Computed values

At the r2SCAN+rVV10 level, the reaction Hf(NMe2)4 → HfC8H24N4(H)* (in which the surface's O-H bond parts, with what it took from the surface in brackets; Hf(NMe2)4 = tetrakis(dimethylamido)hafnium) at a full inhibitor layer of benzoic acid (bound by PhCOOH + OH* → C7H5O2* + H2O; 5.0 per nm²) on a-HfO2 with an OH site density of 6.7 sites/nm² (1.19 nm² periodic slab model) (remark: not checked against measurements; a surface atom is drawn up, over an unknown barrier; from a constrained structure, not a true saddle; one patch of a glass that a learned potential made) shows a transition-state level, with the zero of energy at the separated reactants of 3.17 eV and an activation energy Ea referenced to the adsorbed state of 3.91 eV.
According to optB88-vdW//r2SCAN+rVV10, the reaction Si2Cl6 → Si(SiCl3)Cl2* + Cl* at a full inhibitor layer of butanethiol (bound by BuSH → C4H9S* + ½ H2; 6.1 per nm²), less one molecule per cell, on clean (110) surface of tungsten (1.48 nm² periodic slab model) (remark: not checked against measurements; from a constrained structure, not a true saddle; the reference layer relaxed to a lower form; the top may be a constrained point on the way into the layer) has a transition-state level, with the zero of energy at the separated reactants of 0.56 eV, an activation energy Ea referenced to the adsorbed state of 1.30 eV and a ΔE‡ shift of the TS level by the inhibitor (inhibited − uninhibited, best site on each) of 1.13 eV.
According to r2SCAN+rVV10, the reaction [C5H7O2]* + Mo(cht)(CO)3 → [C5H7O2]Mo(cht)(CO)2* + CO (Mo(cht)(CO)3 = tricarbonyl(cycloheptatriene)molybdenum) at a full inhibitor layer of acetylacetone (enol) (bound by Hacac → C5H7O2* + ½ H2; 3.4 per nm²), less one molecule per cell, on bare TiN(100) slab (1.78 nm² periodic slab model) (remark: not checked against measurements; a spectator ligand has slipped on or left its metal) has a transition-state level, with the zero of energy at the separated reactants of 1.07 eV, an activation energy Ea referenced to the adsorbed state of 1.90 eV, a reaction energy from the separated reactants to the adsorbed products of 0.47 eV and a ΔEr for non-interacting reactants going to non-interacting products of 1.31 eV.
According to r2SCAN+rVV10, the reaction [C6H6N]* + Ir(MeCp)(chd) → MeCp* + [C6H6N]Ir(chd) (Ir(MeCp)(chd) = (1,3-cyclohexadiene)(methylcyclopentadienyl)iridium) at a full inhibitor layer of aniline (bound by aniline → C6H6N* + ½ H2; 5.4 per nm²) on bare Cu(111) (1.48 nm² cell) (remark: not checked against measurements; a surface atom is drawn up, over an unknown barrier; an inhibitor lifts off the surface, over an unknown barrier; from a constrained structure, not a true saddle) has a transition-state level, with the zero of energy at the separated reactants of 3.32 eV and an activation energy Ea referenced to the adsorbed state of 3.83 eV.
At the rev-vdW-DF2//r2SCAN+rVV10 level, the reaction Ru(tmm)(CO)3 → C7H5O3Ru* + H* (by C-H scission; Ru(tmm)(CO)3 = tricarbonyl(trimethylenemethane)ruthenium) at a full inhibitor layer of (3-aminopropyl)triethoxysilane (bound by APTES → SiC9H22NO3* + ½ H2; 1.3 per nm²) on clean (0001) surface of ruthenium (1.57 nm² periodic slab model) (remark: not checked against measurements) shows a transition-state level, with the zero of energy at the separated reactants of 0.09 eV, an activation energy Ea referenced to the adsorbed state of 0.57 eV, a ΔE‡ shift of the TS level by the inhibitor (inhibited − uninhibited, best site on each) of 3.12 eV and a reaction energy from the separated reactants to the adsorbed products of -0.60 eV.
At the optB88-vdW//r2SCAN+rVV10 level, the reaction Mo(CO)6 → Mo(CO)5* + CO at a full inhibitor layer of octylphosphonic acid (bound by OctPO3H2 + OH* → PC8H18O3* + H2O; 4.1 per nm²) on amorphous SiO2 with 4.1 OH per nm² (1.45 nm² cell) (remark: not checked against measurements; from a constrained structure, not a true saddle; one patch of a glass that a learned potential made; the slab has a lower form) shows a transition-state level, with the zero of energy at the separated reactants of 5.56 eV, an activation energy Ea referenced to the adsorbed state of 6.25 eV and a ΔE‡ shift of the TS level by the inhibitor (inhibited − uninhibited, best site on each) of 5.42 eV.
At the r2SCAN+rVV10 level, the reaction [C6H5N]H* + Ru(EtCp)2 → [C6H5N]Ru(EtCp)* + EtCpH (Ru(EtCp)2 = bis(ethylcyclopentadienyl)ruthenium) at a full inhibitor layer of aniline (bound by aniline → C6H6N* + H*; 2.7 per nm²) on bare amorphous Al2O3 surface (1.11 nm² periodic slab model) (remark: not checked against measurements; an unconfirmed saddle; one patch of a glass that a learned potential made) shows a transition-state level, with the zero of energy at the separated reactants of 2.63 eV and an activation energy Ea referenced to the adsorbed state of 3.94 eV.